At the r2SCAN level, the (0001) surface of MnPt2Ni9 in P-3m1 (12.4 Å film) shows a work function of 4.92 eV.
According to r²SCAN+rVV10, the (100) facet of ReCr2O6 in P42/mnm, #136 (d_slab = 6.7 Å) has a work function of 5.70 eV.
According to HSEsol, the (11-20) facet of MgYRh4Sb2 in R-3m, #166 (d_slab = 11.1 Å) has a work function of 4.01 eV.
According to GAM, Si on the As site (Si_As) in a sheet of AsP (1 of 24 replaced) has a work function of 4.89 eV.
At the BLYP level, the (110) facet of YRhPdIn in F-43m, #216 (d_slab = 9.4 Å) shows a work function of 3.30 eV.
At the PBEsol level, a film with its surfaces parallel to the (100) planes of LaPdGaAl2 (thickness ≈ 9 Å, indexed as {100} in the underlying tetragonal cell, Si substituted for the outermost Al) shows a work function of 3.86 eV.
According to PBEsol, a film with its surfaces parallel to the (101) planes of Mg3Zr4 (~9 Å thick ({771} of the parent cubic lattice), outermost Mg replaced by In) has a work function of 3.61 eV.
At the PBEsol level, a (0001) film of BaMo3Te3 (about 11 Å thick, with Ca for the outermost Ba) shows a work function of 3.60 eV.
According to r2SCAN, the (110) facet of Nb3Cr in Fm-3m, #225 (d_slab = 4.5 Å) has a work function of 4.36 eV.
According to SG4, the (110) facet of MoCu4 in I4/mmm, #139 (d_slab = 5.4 Å) has a work function of 4.39 eV.
At the PBEsol+U+SOC level, the (101) facet of NdFe2Si2 in I4/mmm, #139 (d_slab = 7.3 Å) shows a work function of 4.63 eV.
At the r2SCAN level, the (110) facet of Mg3Y2Sc in P4/mmm, #123 (d_slab = 7.8 Å) shows a work function of 3.71 eV.
According to r2SCAN, the (311) surface of CaTl3 in Pm-3m (8.6 Å film) has a work function of 3.25 eV.
According to r2SCAN, the (11-20) facet of PtNi2Si4 in R-3m, #166 (d_slab = 7.3 Å) has a work function of 4.97 eV.
According to r2SCAN, the (100) facet of SrMgSn in Pnma, #62 (d_slab = 4.0 Å) has a work function of 3.18 eV.
According to LDA, the (11-20) facet of KIrF6 in R-3m, #166 (d_slab = 7.6 Å) has a work function of 7.18 eV.